Simulation summary

| Crystal | Space group | System | Theory | Remark | Result |
|---|---|---|---|---|---|
| Si<sub>2</sub>CN<sub>4</sub> | Aea2 | gallium-on-carbon substitution, with chemical potentials relative to the elements of -1.3 eV for Ga and 0 eV for C | r2SCAN with HSE06 band edges | the host itself is unstable; the chemical potentials are unsure; not converged with the cell's size; not checked against measurements | E<sub>f</sub>(q = -1, E<sub>F</sub> = E<sub>VBM</sub>) 6.78 eV; E<sub>f</sub>(q = -2, E<sub>F</sub> = E<sub>VBM</sub>) 11.73 eV; energy of defect formation with the Fermi level at the gap centre 3.89 eV |
| ordered Ga<sub>0.75</sub>Al<sub>0.25</sub>P | P-43m | nitrogen interstitial, an ordered alloy, in the growth that favours it most, with chemical potentials relative to the elements of -1.76 eV for N | r2SCAN with HSE06 band edges | a lower state may be missing; the defect may not keep this charge in a larger cell; not checked against measurements | E<sub>f</sub>(q = +3, E<sub>F</sub> = E<sub>VBM</sub>) 4.04 eV |
| hexagonal La<sub>2</sub>O<sub>3</sub> | - | zinc interstitial, with the pure elements as reservoirs | HSE06 hybrid DFT | a lower state may be missing; not checked against measurements | E<sub>f</sub>(q = -1, E<sub>F</sub> = E<sub>VBM</sub>) 8.88 eV |
| ferroelectric LiTaO<sub>3</sub> | R3c | nickel-on-lithium substitution, with the pure elements as reservoirs | HSE06 hybrid DFT | a hybrid suits this metal reservoir poorly; not checked against measurements | E<sub>f</sub>(q = -1, E<sub>F</sub> = E<sub>VBM</sub>) 8.57 eV |
| Ge4Se3S | P-1 | I on S's site, an ordered alloy, in the growth that favours it most, with chemical potentials relative to the elements of -1.06 eV for I and -0.6 eV for S | r2SCAN+rVV10 with HSE06 band edges + a hydrogenic model with r2SCAN's band mass | not converged with the cell's size; not checked against measurements | E<sub>f</sub>(q = 0, E<sub>F</sub> = E<sub>VBM</sub>) 2.27 eV |
| ordered Ga<sub>0.5</sub>Al<sub>0.5</sub>Sb | P-4m2 | silicon interstitial, an ordered alloy, in the growth that favours it most, with chemical potentials relative to the elements of 0 eV for Si | r2SCAN+rVV10 with HSE06 band edges | a lower state may be missing; not checked against measurements | E<sub>f</sub>(q = +2, E<sub>F</sub> = E<sub>VBM</sub>) 2.02 eV; E<sub>f</sub>(q = +1, E<sub>F</sub> = E<sub>VBM</sub>) 2.77 eV; E<sub>f</sub>(q = 0, E<sub>F</sub> = E<sub>VBM</sub>) 3.32 eV; E<sub>f</sub>(q = -1, E<sub>F</sub> = E<sub>VBM</sub>) 4.28 eV; E<sub>f</sub>(q = -2, E<sub>F</sub> = E<sub>VBM</sub>) 5.44 eV; energy of defect formation with the Fermi level at the gap centre 3.11 eV |
| rhombohedral Bi<sub>2</sub>Te<sub>3</sub> | R-3m | potassium interstitial, in the growth that favours it most, with chemical potentials relative to the elements of -2.02 eV for K | r2SCAN+rVV10 with HSE06 band edges | a lower state may be missing; not converged with the cell's size; not checked against measurements | E<sub>f</sub>(q = +1, E<sub>F</sub> = E<sub>VBM</sub>) 0.74 eV; energy of defect formation with the Fermi level at the gap centre 1.16 eV |
| BiSbTe3 | P2/m | Ru on Bi's site, an ordered alloy, in the growth that favours it most, with chemical potentials relative to the elements of -0.92 eV for Ru and -0.44 eV for Bi | r2SCAN+rVV10 with HSE06 band edges | an unsure finite-size correction; not checked against measurements | E<sub>f</sub>(q = -1, E<sub>F</sub> = E<sub>VBM</sub>) 1.77 eV; energy of defect formation with the Fermi level at the gap centre 1.47 eV |
| PbZrO3 | Pbam | F on O's site, on the 4g site with 2 Zr + 1 Pb neighbours at a mean 2.21 Å, in the growth that favours it most, with chemical potentials relative to the elements of -3.87 eV for F and -2.49 eV for O | r2SCAN with HSE06 band edges | not checked against measurements | E<sub>f</sub>(q = +1, E<sub>F</sub> = E<sub>VBM</sub>) -1.83 eV; E<sub>f</sub>(q = -1, E<sub>F</sub> = E<sub>VBM</sub>) 5.28 eV; energy of defect formation with the Fermi level at the gap centre 0.10 eV |
| rhombohedral YOF | R-3m | Se on O's site, in the growth that favours it most, with chemical potentials relative to the elements of 0 eV for Se and -2.71 eV for O | r2SCAN with HSE06 band edges | not checked against measurements | E<sub>f</sub>(q = -4, E<sub>F</sub> = E<sub>VBM</sub>) 28.37 eV; energy of defect formation with the Fermi level at the gap centre 3.41 eV |
| Al<sub>7</sub>BN<sub>8</sub> | Cm | strontium-on-boron substitution, an ordered alloy, in the growth that favours it most, with chemical potentials relative to the elements of -1.3 eV for Sr and -1.72 eV for B | r2SCAN with HSE06 band edges + a polaron self-interaction correction | the host itself is unstable; the chemical potentials are unsure; not converged with the cell's size; not checked against measurements | E<sub>f</sub>(q = 0, E<sub>F</sub> = E<sub>VBM</sub>) 1.56 eV |
| InAl3P4 | P-43m | H on P's site, an ordered alloy, in the growth that favours it most, with chemical potentials relative to the elements of -0.71 eV for H and -0.76 eV for P | r2SCAN with HSE06 band edges | not checked against measurements | E<sub>f</sub>(q = +2, E<sub>F</sub> = E<sub>VBM</sub>) 1.37 eV; E<sub>f</sub>(q = +1, E<sub>F</sub> = E<sub>VBM</sub>) 2.59 eV; E<sub>f</sub>(q = 0, E<sub>F</sub> = E<sub>VBM</sub>) 3.32 eV; E<sub>f</sub>(q = -1, E<sub>F</sub> = E<sub>VBM</sub>) 5.43 eV; E<sub>f</sub>(q = -2, E<sub>F</sub> = E<sub>VBM</sub>) 7.79 eV; energy of defect formation with the Fermi level at the gap centre 3.32 eV |
| ordered Sc<sub>0.125</sub>Al<sub>0.875</sub>N | Cm | selenium-on-nitrogen substitution, an ordered alloy, on the 2a site with 4 Al neighbours at a mean 1.94 Å, in the growth that favours it most, with chemical potentials relative to the elements of -2.47 eV for Se and -3.05 eV for N | r2SCAN with HSE06 band edges + a polaron self-interaction correction | the host itself is unstable; the chemical potentials are unsure; not converged with the cell's size; not checked against measurements | E<sub>f</sub>(q = 0, E<sub>F</sub> = E<sub>VBM</sub>) 3.97 eV |
| ordered AlSb<sub>0.125</sub>As<sub>0.875</sub> | F-43m | titanium-on-aluminum substitution, an ordered alloy, on the 16e site with 4 As neighbours at a mean 2.48 Å, in the growth that favours it most, with chemical potentials relative to the elements of -1.11 eV for Ti and -0.23 eV for Al | r2SCAN with HSE06 band edges | not checked against measurements | E<sub>f</sub>(q = +1, E<sub>F</sub> = E<sub>VBM</sub>) 0.90 eV; E<sub>f</sub>(q = 0, E<sub>F</sub> = E<sub>VBM</sub>) 1.59 eV; E<sub>f</sub>(q = -1, E<sub>F</sub> = E<sub>VBM</sub>) 3.06 eV; energy of defect formation with the Fermi level at the gap centre 1.59 eV |
| 3R-MoS<sub>2</sub> | R3m | palladium-on-molybdenum substitution, in the growth that favours it most, with chemical potentials relative to the elements of -0.85 eV for Pd and -2.79 eV for Mo | r2SCAN+rVV10 with HSE06 band edges | not checked against measurements | E<sub>f</sub>(q = +1, E<sub>F</sub> = E<sub>VBM</sub>) 3.11 eV; E<sub>f</sub>(q = 0, E<sub>F</sub> = E<sub>VBM</sub>) 3.24 eV |
| antimonselite (Sb<sub>2</sub>Se<sub>3</sub>) | - | boron-on-selenium substitution, on the 4c site with 5 Sb neighbours at a mean 3.00 Å, in the growth that favours it most, with chemical potentials relative to the elements of -0.08 eV for B and -0.48 eV for Se | r2SCAN+rVV10 with HSE06 band edges | a lower state may be missing; not checked against measurements | E<sub>f</sub>(q = -1, E<sub>F</sub> = E<sub>VBM</sub>) 3.38 eV |
| rhombohedral Bi<sub>2</sub>Se<sub>3</sub> | - | beryllium-on-bismuth substitution, in the growth that favours it most, with chemical potentials relative to the elements of -1.88 eV for Be and -1.09 eV for Bi | r2SCAN+rVV10 with HSE06 band edges | not checked against measurements | E<sub>f</sub>(q = +1, E<sub>F</sub> = E<sub>VBM</sub>) 1.54 eV; E<sub>f</sub>(q = -1, E<sub>F</sub> = E<sub>VBM</sub>) 1.40 eV; energy of defect formation with the Fermi level at the gap centre 0.99 eV |
| ordered Mg<sub>0.5</sub>Zn<sub>0.5</sub>O | Pmc2<sub>1</sub> | phosphorus-on-oxygen substitution, an ordered alloy, on the 2a site with 2 Mg + 2 Zn neighbours at a mean 1.98 Å, with the pure elements as reservoirs | HSE06 hybrid DFT | not checked against measurements | E<sub>f</sub>(q = -1, E<sub>F</sub> = E<sub>VBM</sub>) 9.06 eV |
| BN | F-43m | interstitial Pt, with the pure elements as reservoirs | HSE06 hybrid DFT | a lower state may be missing; a hybrid suits this metal reservoir poorly; not checked against measurements | E<sub>f</sub>(q = +2, E<sub>F</sub> = E<sub>VBM</sub>) 14.56 eV |
| luzonite Ga3AlAs4 | P-43m | F on As's site, an ordered alloy, in the growth that favours it most, with chemical potentials relative to the elements of -5.05 eV for F and -0.9 eV for As | r2SCAN with HSE06 band edges | the defect may not keep this charge in a larger cell; an unsure finite-size correction; not checked against measurements | E<sub>f</sub>(q = -3, E<sub>F</sub> = E<sub>VBM</sub>) 8.11 eV |
| zinc-blende ZnS | F-43m | interstitial Ag, in the growth that favours it most, with chemical potentials relative to the elements of 0 eV for Ag | r2SCAN with HSE06 band edges | a lower state may be missing; not checked against measurements | E<sub>f</sub>(q = +1, E<sub>F</sub> = E<sub>VBM</sub>) 0.68 eV; E<sub>f</sub>(q = 0, E<sub>F</sub> = E<sub>VBM</sub>) 3.86 eV; E<sub>f</sub>(q = -1, E<sub>F</sub> = E<sub>VBM</sub>) 6.92 eV; energy of defect formation with the Fermi level at the gap centre 2.37 eV |
| As2Se3 | C2/m | Pb on As's site, on the 4i site with 3 Se neighbours at a mean 2.47 Å, in the growth that favours it most, with chemical potentials relative to the elements of -1.33 eV for Pb and -0.31 eV for As | r2SCAN+rVV10 with HSE06 band edges + a hydrogenic model with r2SCAN's band mass | not checked against measurements | E<sub>f</sub>(q = 0, E<sub>F</sub> = E<sub>VBM</sub>) 0.65 eV |
| YAl<sub>3</sub>N<sub>4</sub> | Cm | platinum-on-yttrium substitution, an ordered alloy, in the growth that favours it most, with chemical potentials relative to the elements of -0.45 eV for Pt and -2.89 eV for Y | r2SCAN with HSE06 band edges | the host itself is unstable; the chemical potentials are unsure; an unsure finite-size correction; not checked against measurements | E<sub>f</sub>(q = +3, E<sub>F</sub> = E<sub>VBM</sub>) 0.58 eV; E<sub>f</sub>(q = -3, E<sub>F</sub> = E<sub>VBM</sub>) 11.89 eV |